DFT results

Compound	Case	Functional	Remark	Result
O_i near the interfaces of the HfO2/SiO2/Si(110) stack	1.6 Å into the amorphous HfO2 from interface 3, the second interface of SiO2 with HfO2, bonded to 2 Hf + 1 O at charge 0, bonded to 3 Hf at charge -2	HSE	one site in one model; a metastable level; its depth differs with its charge; this method missed its lab check	ε(0/-1) − E_VBM, Si 0.04 eV; (0/-1) charge transition level below the CBM of Si 1.08 eV; thermodynamic transition level ε(0/-1) relative to the valence band maximum of amorphous HfO2 2.68 eV; separation between the amorphous HfO2 conduction-band edge and the 0/-1 trap level, E_C − E_t 2.88 eV; thermodynamic transition level ε(0/-1) relative to the valence band maximum of amorphous SiO2 3.29 eV; separation between the amorphous SiO2 conduction-band edge and the 0/-1 trap level, E_C − E_t 4.19 eV
missing O atom near the Si(001) interface with nitrided SiO2	4.0 Å into the amorphous SiO2 from interface 1, at a site bonded to 2 Si	HSE	one site in one model; one charge is only metastable; this method missed its lab check	ε(+2/0) − E_VBM, Si -0.74 eV; (+2/0) charge transition level below the CBM of Si 1.87 eV; thermodynamic transition level ε(+2/0) relative to the valence band maximum of amorphous SiO2 3.05 eV; separation between the amorphous SiO2 conduction-band edge and the +2/0 trap level, E_C − E_t 4.42 eV; ε(+1/0) − E_VBM, Si -1.69 eV; (+1/0) charge transition level below the CBM of Si 2.82 eV
a Si vacancy near the interface of Si2N2O on Si(001)	9.0 Å into the Si from interface 2, at a site bonded to 4 Si	r²SCAN	one site in one model; one charge is only metastable; a nearby site is lower; a lower state of another sort isn't counted; the same calculation in HSE06 missed its lab check	ε(+2/+1) − E_VBM, Si -0.21 eV
N on Si's site with added H near the interface of HfO2 on Si(001)	1.8 Å into the Si from interface 1, the upper (001) face of Si against HfO2	r²SCAN	one site in one model; a metastable level in HSE06; the passivant doesn't stay bonded at the defect; includes a wider rearrangement of the stack; its depth differs with its charge; the same calculation in HSE06 missed its lab check	ε(-1/-2) − E_VBM, Si 0.13 eV
O vacancy near the interface of ZrO2/SiO2 on Si(001)	0.1 Å into the amorphous SiO2 from interface 3, the second interface of SiO2 with ZrO2, at a site bonded to 3 Zr	HSE	one site in one model; this method missed its lab check	ε(+1/0) − E_VBM, Si 0.43 eV; (+1/0) charge transition level below the CBM of Si 0.70 eV; thermodynamic transition level ε(+1/0) relative to the valence band maximum of amorphous ZrO2 3.73 eV; separation between the amorphous ZrO2 conduction-band edge and the +1/0 trap level, E_C − E_t 1.34 eV; thermodynamic transition level ε(+1/0) relative to the valence band maximum of amorphous SiO2 4.28 eV; separation between the amorphous SiO2 conduction-band edge and the +1/0 trap level, E_C − E_t 3.20 eV
regular Si-Si bond with added OH near the interface of Si4O5N2 on Si(001)	1.0 Å into the Si from interface 1	HSE	one site in one model; a metastable level; a lower structure may be missing; its rebonding leaves an atom further out short of a bond; the defect moves or rebonds away from this site; this method missed its lab check	ε(0/-1) − E_VBM, Si 0.25 eV
substitutional P on the Si site with added H near the Si3N4/Si(001) interface	9.3 Å into the Si from interface 1	TASK	one site in one model; the passivant doesn't stay bonded at the defect; its depth differs with its charge; the same calculation in HSE06 missed its lab check	ε(+1/0) − E_VBM, Si 0.10 eV